{"compound": "Mg4CdTe5", "space_group": "R3m", "system": "(11-20) surface, 4.6 Å film", "method": "PBEsol", "VBM depth below vacuum [eV]": 5.8}